* Σ27(115) CSL boundary in Cu (form II): PET-MAD (a learned potential) grain boundary excess energy 0.8 J m⁻², excess volume V$_{ex}$ 0.329 angstrom